DFT results

Crystal; Symmetry; Case; Method; Remark; Result
pristine α-Al2O3(0001); -; etch step CF4(g) → CF2 (on 1 O) + 2 F (each on 1 Al), with the surface's O-Al formed, and O-Al parted (CF4 breaking its C-F bond), A = 1.37 nm² per surface cell; transition-state theory on HSE06-D3(BJ)//r2SCAN+rVV10; not checked against measurements; "log10 of the rate per vacant site in s⁻¹ for barrier crossing from the gas phase, 1 Torr and 25 °C -25.3; log10 of the rate per vacant site in s⁻¹ for barrier crossing from the gas phase, 1 Torr and 250 °C -13.5; log10 of the rate per vacant site in s⁻¹ for barrier crossing from the gas phase, 1 Torr and 600 °C -7.1; common logarithm of the elementary-step rate constant in s⁻¹ at 25 °C, referenced to the adsorbed state -19.6; common logarithm of the elementary-step rate constant in s⁻¹ at 250 °C, referenced to the adsorbed state -5.9; common logarithm of the elementary-step rate constant in s⁻¹ at 600 °C, referenced to the adsorbed state 1.4"
the reaction Cu(P(CH3)3)(Cp)* → Cu(cyclo[CCHCHCHCH])(P(CH3)3)* + H* on Al-terminated θ-CuAl2(001) precovered with 2.7 CH3CH(CH2)CH3 per nm²; -; 1.83 nm² cell; optB88-vdW//rev-vdW-DF2; "the same calculation in rev-vdW-DF2 missed its lab check on clean surfaces' barriers; the barrier may be far too high, as the path may not begin at the reactant's lowest pose; the surface itself rearranges; the search may have missed a lower arrangement of the layer"; "ETS relative to the gas-phase reactant -1.19 eV; coverage-induced shift of the transition-state energy from its clean-surface value, both relative to the gas phase -0.34 eV"
otherwise H-covered 3C-SiC(001)-2×1; -; "reaction SiH2Cl* + H* → SiH2* + HCl(g) (elimination from an adsorbed fragment; the group's Cl leaves with the other site's H, and its Si atom bonds to that site) at the two atoms of one dimer (Si-SiH2Cl and Si-H), 1.52 nm² cell"; ωB97M-V//r2SCAN+rVV10; "not checked against measurements; other bonds change too"; "reaction energy to the separated products 3.07 eV; reaction energy, final state = products on the surface before desorption 2.84 eV; desorption energy of the gaseous product 0.23 eV"
MoCl4 adsorbed on Mo(321) precovered with 12.6 NH per nm²; -; 1.11 nm² cell; rev-vdW-DF2; "this method missed its lab check on clean surfaces; it may split as it lands"; adsorption energy E_ads (negative = bound) -4.69 eV
hydroxylated monoclinic HfO2(-111), with 2.3 terminal OH and 2.3 bridging OH per nm²; -; Hf atom (bonded to 10 C and 2 Cl, and to O of the surface) of intact adsorbed HfCp2Cl2, coverage 0.76 per nm²; r2SCAN+rVV10; -; "distance from Hf to its nearest bonded C neighbour 2.50 Å; d_max(Hf–C) 2.55 Å; distance from Hf to its nearest bonded Cl neighbour 2.58 Å; d_max(Hf–Cl) 2.76 Å; Hf–O bond length to the surface 2.11 Å; perpendicular height above the outermost heavy atom of the adsorbate-free substrate 2.1 Å"
amorphous In-Zn-O with In:Zn = 5:1; -; "Zn atom (bonded to 5 O; 3.96 Å from the defect) at an O vacancy holding two H (charge +2; as one H on metal and a hydroxyl; the missing O was bonded to 3 In; nearest metals In at 2.0 Å, In at 2.1 Å, In at 2.3 Å, Zn at 3.4 Å and In at 3.6 Å)"; r2SCAN meta-GGA; "not checked against measurements; a learned potential made the glass; without the cell's charged background, about 0.2 eV higher per unit of positive charge; with the core hole its sign may differ"; "initial-state Zn 1s binding energy relative to the average for zinc in the defect-free film -0.07 eV; initial-state zinc 1s core-electron binding energy minus that of the same atom without the defect 0.17 eV"
Ge; -; interstitial Cr (Cr_{i}), at the measured lattice, charge +1, spin 5/2, about Td symmetry, nucleus: Ge with 4 Ge at 2.43 to 2.51 Å and 1 Cr at 2.58 Å, 2.58 Å from the atom with the most spin, mean of 4 alike; DD-PBE0 on HSE06 geometries; -; integrated spin magnetization in the atom's Voronoi volume 0.067 electrons
α-cristobalite SiO2(101) surface with 4.9 single silanol groups per nm²; -; "band of the O-H stretch of weakly hydrogen-bonded OH bonded to Si (the lower in wavenumber of 2 such; one mode per cell) at the reacting site before the step O-H* + HfCp(NMe2)3 → O-Hf(NMe2)3* + CpH, A_cell = 1.6 nm²"; rev-vdW-DF2; -; mean bond length ⟨r⟩ of the stretching bonds 0.981 Å
gas-phase dissociation Zr(OMe)4(PH3)⁺ (in loosely held pieces) → Zr(OMe)4⁺ + PH3; -; -; ωB97M-V//ωB97X-D3(BJ); not checked against measurements; dissociation energy at 0 K 1.46 eV
elementary step HCOOH* → HCOO* + H* on EtCp-covered Ir(111) (1.9 EtCp nm⁻²); -; lateral cell area: 1.61 nm²; rev-vdW-DF2; "this method missed its lab check on clean surfaces' barriers; any barrier to entering the layer is left out"; ETS relative to the gas-phase reactant -0.44 eV
In adatom on Ag(100); -; -; RPBE; the same calculation in r2SCAN+rVV10 missed its lab check on metal adatoms; ΔE_ads from the free atom (negative = exothermic) -1.995 eV
α-AlF3(11-20); -; ligand transfer F* + SiCl4 → Cl* + SiFCl3, which hands Cl to a top Al atom (originally bonded to 5 F), 1.39 nm² cell; transition-state theory on RPBE//r2SCAN+rVV10; r2SCAN+rVV10 missed its lab check on barriers; "log10 of the rate per vacant site in s⁻¹ for barrier crossing from the gas phase, 1 Torr and 150 °C -13.7; log10 of the rate per vacant site in s⁻¹ for barrier crossing from the gas phase, 1 Torr and 250 °C -11.1; log10 of the rate per vacant site in s⁻¹ for barrier crossing from the gas phase, 1 Torr and 350 °C -9.3"
HfZrO4 (hafnium zirconium oxide); Pc; substitutional Co on the Hf site (Co_{Hf}), polar orthorhombic phase, Hf and Zr in alternate (001) planes, charge -2, spin 3/2, about C1 symmetry, nucleus: O with 1 Hf at 2.09 Å, 2 Zr at 2.11 to 2.19 Å and 1 Co at 2.26 Å, 2.26 Å from the atom with the most spin; HSE06 hybrid DFT; -; "¹⁷O HFC principal value Aii (lowest in magnitude) -6.47 MHz; ¹⁷O HFC principal value Aii (second largest in magnitude) -6.66 MHz; largest-magnitude principal value of the ¹⁷O hyperfine tensor -13.5 MHz; core-polarization contribution to the ¹⁷O isotropic hyperfine coupling constant 1.21 MHz"
Si; -; Al–Se defect pair (Al_{Si}–Se_{Si}), minimum-energy configuration at every charge state; r2SCAN meta-GGA; -; "relaxation volume ΔV_rel of the 0 charge state 8.8 Å3; rate of change of formation energy with (001) in-plane biaxial tensile strain at charge 0 -67 meV/%; lowest slope of formation energy vs. tensile strain among defect orientations, uniaxial stress along [110], charge 0 -50 meV/%; strain sensitivity of the defect formation energy under [110] uniaxial tensile stress, signed maximum over orientations (q = 0) -13 meV/%"
atomic Cl adsorbed on Co/Si-terminated CoSi(100) precovered with 1.3 iPr-amd per nm²; -; 1.56 nm² cell, iPr-amd: N,N'-diisopropylacetamidinate; rev-vdW-DF2; "this method missed its lab check on clean surfaces; the clean surface's cell may differ in width"; change in E_ads with respect to the pristine surface (positive = less strongly bound) -0.10 eV
amorphous Ga2O3; -; "O atom (bonded to 3 Ga; 2.46 Å from the defect) at interstitial H (charge -1; as H on metal; nearest metals Ga at 1.5 Å, Ga at 2.4 Å, Ga at 3.1 Å, Ga at 3.2 Å and Ga at 3.3 Å)"; LAK on r2SCAN geometries; "such values missed their lab check; a learned potential made the glass; usually not the lowest form at this charge"; ¹⁷O quadrupole coupling constant (C_Q) 6.38 MHz
SnF4(001); -; ligand transfer F* + SiCl3(CH3) → Cl* + SiFCl2(CH3), which hands Cl to a top Sn atom (originally bonded to 6 F), 1.65 nm² cell; r2SCAN+rVV10; -; bond length of the newly formed Cl–Sn bond in the product state 2.27 Å
non-crystalline In–Ga–Zn oxide with [In]:[Ga]:[Zn] = 2:3:1; -; "O atom (bonded to 2 Ga; 3.94 Å from the defect) at interstitial H (charge +1; as a hydroxyl; nearest metals Zn at 2.3 Å, Zn at 2.4 Å, Ga at 2.4 Å, Ga at 2.5 Å and In at 3.0 Å)"; r2SCAN meta-GGA; "such values missed their lab check; a learned potential made the glass"; "¹⁷O quadrupole coupling constant (C_Q) -4.65 MHz; electric field gradient asymmetry parameter 0.65"
wurtzite BeO; P63mc; interstitial As, charge +3, no free-carrier scattering, 1e20 defects/cm³; PBEsol (partly with r2SCAN force constants) + T-matrix and Boltzmann transport; "the same calculation in r2SCAN missed its lab check on dopants that give free carriers; the defect's scattering is probably a little low"; "average phonon-defect scattering rate at 3 THz due to force-constant changes only 4.2 ns⁻¹; average phonon-defect scattering rate at 4 THz due to force-constant changes only 26 ns⁻¹; average phonon-defect scattering rate at 6 THz due to force-constant changes only 140 ns⁻¹; average phonon-defect scattering rate at 8 THz due to force-constant changes only 260 ns⁻¹; average phonon-defect scattering rate at 12 THz due to force-constant changes only 250 ns⁻¹; average phonon-defect scattering rate at 16 THz due to force-constant changes only 290 ns⁻¹"
MgO (magnesium oxide); -; N–H defect pair (N_{O}–H_{i}), charge +1, spin 1/2, about Cs symmetry, nucleus: O with 6 Mg at 2.05 to 2.12 Å, 2.99 Å from the atom with the most spin, mean of 2 alike; PBEsol on HSE06 geometries; -; "isotropic ¹⁷O hyperfine constant A_iso 0.11 MHz; ¹⁷O anisotropic hfi parameter (A∥ − a)/2 -2.98 MHz; CQ(¹⁷O) -0.23 MHz; integrated spin magnetization in the atom's Voronoi volume 0.017 electrons"
GaN (gallium nitride); -; Ge–Mg defect pair (Ge_{Ga}–Mg_{Ga}), defect charge 0, C1 point symmetry; r2SCAN meta-GGA; -; "mean separation of the defect's magnesium atom from 4 neighbouring nitrogen atoms 2.036 Å; total spin moment m_spin 0 Bohr magnetons"
non-crystalline In–Ga–Zn oxide with [In]:[Ga]:[Zn] = 2:1:3; -; "In atom (bonded to 6 O; 3.78 Å from the defect) at an O vacancy holding one H (charge -1; as H on metal; the missing O was bonded to 2 In and 1 Ga; nearest metals Ga at 2.0 Å, In at 2.4 Å, In at 2.4 Å, Zn at 3.1 Å and Ga at 3.1 Å)"; HSE06 on r2SCAN geometries; "such values missed their lab check, which had only other elements; a learned potential made the glass; it may ionize in a larger cell; metals trap two of the electrons, and in HSE06 such forms are almost never as stable as charge +1; includes a lasting rearrangement of the glass"; QCC C_Q for In-115 181 MHz
Co(tmeda)Cl2 adsorbed on Si-terminated CoSi2(111); -; tmeda: tetramethylethylenediamine; detailed balance with unit sticking on optB88-vdW//rev-vdW-DF2; "the same calculation in rev-vdW-DF2 missed its lab check on binding energies; some starts fell apart, so it may be short-lived"; "log10(k_des/s⁻¹) at 200 °C -5.0; log10(k_des/s⁻¹) at 300 °C -0.8; log10(k_des/s⁻¹) at 400 °C 2.1"
clean NbN(100) surface after uptake of 20.6 H atoms/nm²; -; removal of one surface atom as NbH(g), A = 0.78 nm² per surface cell; rev-vdW-DF2//r2SCAN+rVV10; "not checked against measurements; a rebuilt layer, which a real surface needn't reach; an upper bound"; removal energy at the easiest site found, with any ligands taken from the surface 8.78 eV